We ran transition-state theory on RPBE with r2SCAN+rVV10's prefactor on a lone V adatom on the Ru(0001)-(1×1)-H surface with H at the fcc sites (remark: the same calculation in r2SCAN+rVV10 missed its lab check on barriers) and found that its rate per path of hopping in the easiest direction (25 °C) is 7.5 s⁻¹, its rate per path of hopping in the easiest direction (100 °C) is 1900 s⁻¹, its rate per path of hopping in the easiest direction (250 °C) is 1.1e+06 s⁻¹ and its rate per path of hopping in the easiest direction (400 °C) is 3.5e+07 s⁻¹.
We ran PBE0-D3(BJ)//ωB97X-D3(BJ) on the gas-phase ion-pair formation e⁻ + GeMe3(NMe2) → GeMe3⁻ + NMe2⁺ (rearranged) + e⁻ (remark: not checked against measurements) and found that its thermochemical threshold energy at 0 K is 7.87 eV.
We ran ωB97X-D3(BJ) on the product complex of the gas-phase oxygen transfer Rh(acac)(cod) + N2O → RhO(acac)(cod) + N2 (singlet; acac: acetylacetonate, cod: 1,5-cyclooctadiene) (remark: spin-contaminated) and found that its entropy at 298 K and 1 bar relative to the separated reactants is -104.7 J/(mol K), its total Hirshfeld charge on the first reactant's atoms is 0.33 e and its magnitude of the net spin population on the first reactant's atoms is 0.80.
When Si-H bond breaking by aqueous HF₂⁻ etchant on silicon (Si(SiH₃)₃-H cluster model) (4 additional explicit H₂O, etchant at 1 mol L⁻¹, alternative pathway (direct, no adduct) rather than the lowest found) is calculated with r2SCAN-D4/SMD//B3LYP-D4 (remark: this method missed its lab check), the Gibbs energy barrier at 25 °C (largest rise from the reactants or any minimum reached first) is 86.3 kJ/mol.
We ran rev-vdW-DF2 on the band of the symmetric Ir-C stretch of CH bonded to two C and Ir (one mode per cell) at the reacting site after the step RuCp2 → Ru(C5H5)* + C5H5* on bare Ir(111) (1.0 nm² cell) (remark: such values missed their lab check in r2SCAN+rVV10; the product may have lower forms) and found that its harmonic wavenumber is 367 cm-1.
We ran ωB97M-V//ωB97X-D3(BJ) on the gas-phase ligand exchange SnCl2 + Si(CH3)3(N(CH3)2) → Sn(N(CH3)2)Cl + SiCl(CH3)3 and found that its Eckart tunneling factor at the highest transition state (100 °C) is 1, its Eckart tunneling factor at the highest transition state (200 °C) is 1, its Eckart tunneling factor at the highest transition state (300 °C) is 1 and its Eckart tunneling factor at the highest transition state (400 °C) is 1.
We ran HSE06 on Auᵢ migration in rutile tin dioxide (space group P4₂/mnm) (path: the lowest for long-range travel along one line, charge +1) (remark: not checked against measurements) and found that its migration barrier is 0.19 eV, its migration volume (positive if pressure raises the barrier) is -2.9 Å³, its slope of the migration barrier with tensile biaxial strain in the (001) plane is 76 meV/% and its slope of the migration barrier with tensile strain under uniaxial stress along [100] is 16 meV/%.
We ran HISS on Mn at an interstitial site paired with substitutional Au in diamond cubic silicon (M_tot = 3 μ_B at q = +1, M_tot = 4 μ_B at q = 0) (remark: may be a broken-symmetry spin state; from an extrapolated curve; such barriers missed their lab check, and real ones can be far lower) and found that its classical capture barrier from the configuration-coordinate curves (electron capture at charge +1) is 1.15 eV and its classical capture barrier from the configuration-coordinate curves (hole capture at charge 0) is 0.51 eV.
When gaseous AlH2(hmds) (name: (bis(trimethylsilyl)amido)dihydridoaluminium) is calculated with G0W0@ωB97X-D3(BJ)//ωB97X-D3(BJ), the binding energy of occupied level 1 (counted from the highest, with levels of like energy grouped) is 9.3 eV.
When the gas-phase conversion of Ru(OH)Cl(CO)₃ to Ru(OH)₂(CO)₃ via protonolysis by H₂O with release of HCl is calculated with collision-limit rate theory on CCSD(T)//ωB97X-D3(BJ) (remark: the same calculation in ωB97M-V missed its lab check on rates; no saddle was found, and the real rate may be far lower), the log10 of an upper bound on the rate constant in cm³ molecule⁻¹ s⁻¹ (100 °C, high-pressure limit) is -21.8, the log10 of an upper bound on the rate constant in cm³ molecule⁻¹ s⁻¹ (200 °C, high-pressure limit) is -19.1, the log10 of an upper bound on the rate constant in cm³ molecule⁻¹ s⁻¹ (300 °C, high-pressure limit) is -17.3 and the log10 of an upper bound on the rate constant in cm³ molecule⁻¹ s⁻¹ (400 °C, high-pressure limit) is -16.1.
When Pca2₁ ZrO₂ with 12.5% Gd on cation sites, compensated by vacancies on 3.12% of O sites ((001) thin film under +2% biaxial strain, one quasirandom Zr₂₈Gd₄O₆₂ supercell) is calculated with LDA (remark: not checked against measurements; a more distorted form of the stress-free polar phase is lower), the lattice constant a is 5.333 Å, the lattice constant b is 5.166 Å and the lattice constant c is 5.043 Å.
We ran r2SCAN on sodium interstitial at the 30° Shockley partial in cubic carbon (C) (space group Fd3̄m) (Burgers vector 1/6⟨112⟩, line along ⟨110⟩, glide plane (111), core structure: glide set, with its core atoms paired along the line, one defect per 10.1 Å of line) (remark: this method missed its lab check in Si) and found that its binding energy to the dislocation (positive if they attract, charge +1) is 9.10 eV, its binding energy to the dislocation (positive if they attract, charge 0) is 9.49 eV and its binding energy to the dislocation (positive if they attract, charge -1) is 9.62 eV.
We ran harmonic transition-state theory on rev-vdW-DF2 on the reaction CH3CH(CH3)NCHCH* → CH3C(CH3)NCHCH* + H* on Al-terminated NiAl(100) (remark: this method missed its lab check on barriers) and found that its log10 of the forward rate constant in s⁻¹ (200 °C) is 4.9, its log10 of the forward rate constant in s⁻¹ (300 °C) is 6.2, its log10 of the forward rate constant in s⁻¹ (400 °C) is 7.1 and its log10 of the backward rate constant in s⁻¹ (300 °C, per site at unit coverages) is 7.0.
We ran r2SCAN on an O atom (neighbours Ga at 1.86 Å (which has 4 O), Ga at 2.09 Å (4 O), In at 2.17 Å (6 O), In at 2.33 Å (6 O); 2.36 Å from the defect) at an O vacancy (charge 0; the missing O was bonded to 1 In and 2 Ga; nearest metals In at 1.5 Å, Ga at 1.6 Å, Ga at 2.4 Å, Zn at 2.7 Å and In at 3.4 Å) in amorphous InGaZnO_x (In/Ga/Zn molar ratio 3/1/1) (remark: such values missed their lab check; a learned potential made the glass) and found that its quadrupole coupling C_Q of ¹⁷O is -2.16 MHz and its field-gradient asymmetry η is 0.51.
We ran r2SCAN+rVV10 on the band of the O-H stretch of hydrogen-bonded OH bonded to Si (the lower in wavenumber of 2 such; 4 modes per cell) at the reacting site before the step O-H* + HfCl4 → O-HfCl3* + HCl on α-quartz SiO2(0001) with 9.7 geminal silanols per nm² (1.4 nm² cell) and found that its mean length of the stretching bonds is 0.979 Å, its Cartesian force constant between the bond's two atoms (along the bond) is 41.3 eV/Å² and its hydrogen-bond length from H to O is 1.80 Å.
We ran G0W0@ωB97X-D3(BJ)//ωB97X-D3(BJ) on gaseous In(SiMe3)Cl2 (name: dichloro(trimethylsilyl)indium) and found that its binding energy of occupied level 1 (counted from the highest, with levels of like energy grouped) is 9.7 eV.